Simulation summary

[HSE06-D3(BJ)//r²SCAN+rVV10] amorphous Si3N4 with 4.3 NH2 and 4.3 NH per nm², reaction N-H* + MoO2Br2 → N-MoO2Br* + HBr at a full inhibitor layer of acetylacetone (enol) (bound by Hacac + NH2* → C5H7O2* + NH3; 3.4 per nm²), 1.16 nm² cell (remark: not checked against measurements; its edge-sharing tetrahedra may be unusually reactive; one patch of a glass that a learned potential made; other bonds change too; the separated products may be too high; the slab has a lower form): reaction energy from the separated reactants to the separated products = 0.84 eV
[optB88-vdW//r²SCAN+rVV10] clean TiN(100) surface, reaction RuO4 → RuO3* + O* at a full inhibitor layer of benzotriazole (bound by benzotriazole → C6H4N3* + ½ H2; 5.0 per nm²), less one molecule per cell,, 1.78 nm² cell (remark: not checked against measurements; the top may be a constrained point on the way into the layer): transition-state energy referenced to the reactants at infinite separation = 0.24 eV, inhibitor-induced shift in transition-state energy (inhibited minus uninhibited surface, each at its best site) = 6.31 eV
[HSE06 ΔSCF on r²SCAN+rVV10 geometries] H-terminated Ge(100)-(2×1) (one H per dimer atom), Cl atom (in ClMoO2; bonded to Mo) of the adsorbed product of the step Ge-H* + MoO2Cl2 → Ge-MoO2Cl* + HCl, coverage 0.78 per nm² (remark: its lab check passed, but had no case like this; the product may have lower forms; less sure, as electrons probably drifted into a level that the hole pulls down): Cl 2p3/2 binding energy (referenced to the vacuum level of the adsorbate-free surface, calibrated to one measured line) = 203.84 eV
[rev-vdW-DF2//r²SCAN+rVV10] hydroxylated (1̄11) surface of monoclinic ZrO₂, bearing 4.5 bridging OH groups per square nanometre, reaction O-H* + AlMe2Cl → O-AlMeCl* + CH4 (first ligand exchange), 1.33 nm² cell (remark: r2SCAN+rVV10 missed its lab check on barriers; a lower path may exist): activation barrier from the adsorbed state = 0.60 eV, apparent barrier referenced to separated reactants = -1.58 eV, reverse barrier from the adsorbed products = 1.71 eV
[HSE06 on r²SCAN+rVV10 geometries] antipolar orthorhombic ZrO₂ (space group Pbca) in which aluminum and gadolinium substitute for 6.25% and 6.25% of the cations, respectively, and 3.12% of the oxygen sites are left empty to compensate, stress-free, one quasi-random Zr28Al2Gd2O62 cell (remark: not checked against measurements; a more distorted form of the stress-free polar phase is lower; 4f levels left out): highest occupied level relative to that of the polar Pca2_1 phase, aligned at the anions = -0.08 eV, ΔE_CBM vs polar Pca21 phase (anion alignment) = 0.36 eV
[DFT-r2SCAN] amorphous indium gallium zinc oxide with an atomic ratio of In:Ga:Zn = 2:3:1, O atom (bonded to 1 In, 1 Ga and 1 Zn; to 1 In, 2 Ga and 1 Zn without the defect; 1.95 Å from the defect) at an O vacancy (charge +2; the missing O was bonded to 2 Ga and 1 Zn; nearest metals Zn at 1.6 Å, Ga at 2.4 Å, Ga at 2.7 Å, Zn at 3.5 Å and Ga at 3.5 Å) (remark: not checked against measurements; a learned potential made the glass; without the cell's charged background, about 0.2 eV higher per unit of positive charge; with the core hole its sign may differ): initial-state chemical shift of the O 1s binding energy from its mean in the defect-free film = -0.63 eV, O 1s binding energy shift in the initial-state approximation, relative to the same atom without the defect = -0.45 eV
[transition-state theory on PBE0-D3(BJ)] gas-phase reaction TiCl3(OtBu) → TiCl3(OH) + Me2C=CH2 (remark: not checked against measurements): base-10 logarithm of the high-pressure limiting rate constant (in s⁻¹) at 200 °C = -4.5, base-10 logarithm of the high-pressure limiting rate constant (in s⁻¹) at 300 °C = -1.3, base-10 logarithm of the high-pressure limiting rate constant (in s⁻¹) at 400 °C = 1.0
[CCSD(T)//ωB97X-D3(BJ)] addition reaction RuO₄ + BH₃ → RuH(O)₃(BH₂O) in the gas phase (remark: not checked against measurements; a species has a lower, rearranged form): enthalpy of reaction at 298 K = -70.4 kJ mol⁻¹
[rev-vdW-DF2] Cp adsorbed on Si-terminated C49-TiSi2(021) (axes a < c < b): minimum bond length from adsorbed-species carbon to surface silicon = 1.97 Å, r_max(C–C), adsorbate-internal bonds = 1.49 Å
[RPBE] NiZnSb in F4̄3m: length of lattice vector a = 6.0163 Å
[DFT-PBEsol] polar orthorhombic (Pca21) ZrO₂ with Sm on 6.25% of the cation sites and compensating vacancies on 1.56% of the O sites, stress-free, one quasi-random Zr30Sm2O63 cell, uniform polarization reversal through the tetragonal structure (remark: the same calculation in r2SCAN+rVV10 missed its lab check; real films switch at far lower fields): forward-switching intrinsic E_c, from the steepest gradient of the energy–polarization path = 7.4 MV/cm, homogeneous-switching coercive field from the path's steepest slope, backward = 4.5 MV/cm
[DFT (LDA)] wurtzite GaN with Mg on 4.17% of the cation sites and Si on 4.17% of the cation sites, stress-free, one quasi-random Ga44Mg2Si2N48 cell (remark: the same calculation in HSE06 missed its lab check): computed electronic band gap (counting any defect levels) = 2.15 eV
[r²SCAN+rVV10] a rearranged form of fluorinated wurtzite ZnO(10-10), with F, after adsorbing 6.0 HF per nm², 1.34 nm² cell (remark: a rebuilt layer, which a real surface needn't reach; from a provisional projection): mean ICOHP of the intact back bonds to F, O before the modification (lifted surface Zn bonded to 3 F of the added atoms) = -1.76 eV, mean ICOHP of the intact back bonds to F, O after the modification (lifted surface Zn bonded to 3 F of the added atoms) = -1.29 eV
[harmonic transition-state theory on r²SCAN+rVV10//rev-vdW-DF2] the reaction RuH(PF3)3* → Ru(PF3)3* + H* on Ru/Si-terminated CsCl-type RuSi(110) (remark: the same calculation in rev-vdW-DF2 missed its lab check on barriers): log10 of the forward rate coefficient in s⁻¹ at 200 °C = 3.0, log10 of the forward rate coefficient in s⁻¹ at 300 °C = 4.9, log10 of the forward rate coefficient in s⁻¹ at 400 °C = 6.3, log10 of the reverse rate constant in s⁻¹ at 300 °C, per site at unit coverages = 5.1
[r²SCAN+rVV10] α-quartz SiO2(10-10) with 7.6 vicinal silanols per nm², etch step (*O)3Si(OH) + HF(g) → (*O)3SiF + H2O(g) (HF replacing OH, with a neighbouring group of the surface as the proton's relay), 1.31 nm² cell: final-state length of the newly formed Si–F bond = 1.59 Å, final-state length of the newly formed O–H bond = 0.96 Å
[DFT-r2SCAN] amorphous In-Ga-Zn oxide (In:Ga:Zn = 1:1:4), O atom (bonded to 1 Ga and 3 Zn; 3.68 Å from the defect) at an O vacancy holding two H (charge +2; as one H on metal and a hydroxyl; the missing O was bonded to 1 Ga and 2 Zn; nearest metals Ga at 1.8 Å, Zn at 1.9 Å, Zn at 2.9 Å, Ga at 3.3 Å and Zn at 3.4 Å) (remark: such values missed their lab check; a learned potential made the glass): ¹⁷O quadrupolar coupling constant C_Q = 1.98 MHz, EFG asymmetry parameter η = 0.74
[r²SCAN with semicore states] amorphous In-Zn oxide (In:Zn = 1:1), O atom (bonded to 3 In and 1 Zn at 1.96 to 2.32 Å), defect-free, quenched sample 3 (remark: such values missed their lab check; a learned potential made the glass): ¹⁷O quadrupolar coupling constant C_Q = 3.05 MHz
[B2GP-PLYP-D3(BJ)//ωB97X-D3(BJ)] the gas-phase dissociative electron attachment e⁻ + SiMe2(iPr) → SiMe2⁻ + iPr (remark: not checked against measurements): thermodynamic threshold energy at 0 K = 1.96 eV
[DFT-r2SCAN] Cu (copper) in Fm3̄m, Mg-S complex formed by replacing two Cu atoms with one Mg and one S, 108-site supercell (remark: not checked against measurements; only an order of magnitude, with no vibrational entropy): log10 of the equilibrium association constant K = [XY]/([X][Y]) in dilute solution at 100 °C (pair and free-solute concentrations per host atom) = 3.6, log10 of the equilibrium association constant K = [XY]/([X][Y]) in dilute solution at 400 °C (pair and free-solute concentrations per host atom) = 2.5
[DLPNO-CCSD(T)/CBS//B3LYP-D4 plus ωB97M-V/SMD solvation] rupture of the Si–H bond in SiHF₂-H on reaction with F⁻ in aqueous medium, 3 further explicit waters, etchant at 1 mol/L, associative path (remark: this method missed its lab check; the change with temperature is unreliable): base-10 logarithm of the per-bond Eyring rate in s⁻¹ at 80 °C and an etchant concentration of 1 mol L⁻¹ = -3.4
[r²SCAN with half a core hole] amorphous indium gallium zinc oxide with an atomic ratio of In:Ga:Zn = 1:3:6, O atom (neighbours Zn at 1.88 Å (which has 4 O), Zn at 2.00 Å (5 O), Zn at 2.05 Å (4 O), In at 2.16 Å (6 O)), defect-free, quenched sample 4, rearranged to a lower form, 1 eV broadening, energy scale calibrated to ZnO's measured peak (remark: not checked against measurements; a learned potential made the glass): O K-edge σ_abs at peak 1 of 3 = 0.92 Mb, O K-edge XAS peak cross-section (peak 2 of 3) = 1.08 Mb, O K-edge absorption cross section at the 3rd of 3 peaks = 0.51 Mb
[r²SCAN+rVV10] As₂Se₃ (arsenic triselenide) in C2/m, Mo(As) defect, on the 4i site with 6 Se neighbours at a mean 2.68 Å (remark: the spin is unsure; this charge state isn't settled): Mo local moment for q = +1 (PAW sphere) = 1.78 μB, Mo local moment for q = 0 (PAW sphere) = 2.33 μB, Mo local moment for q = -4 (PAW sphere) = 1.01 μB
[HSE06 on r²SCAN geometries] SiC (silicon carbide) in P6₃mc, interstitial carbon at the basal 30° Shockley partial with an silicon core, 4H polytype, Burgers vector 1/3⟨1-100⟩, line along ⟨11-20⟩, glide plane (0001), core structure: glide set, with its core atoms paired along the line, one defect per 12.3 Å of line (remark: the same calculation in r2SCAN missed its lab check in Si): binding energy to the dislocation (positive = attractive) at a Fermi level 0.72 eV above the VBM = 2.35 eV, binding energy to the dislocation (positive = attractive) at a Fermi level 2.96 eV above the VBM = 2.37 eV
[rev-vdW-DF2] an adlayer of SiH3 on Si-terminated TaSi2(10-12), 1.53 nm² cell (remark: at best metastable in rev-vdW-DF2): eΦ at an adsorbate coverage of 6.5 per nm² = 4.52 eV, Bader net charge per adsorbed species (mean) at 6.5/nm² = -0.21 e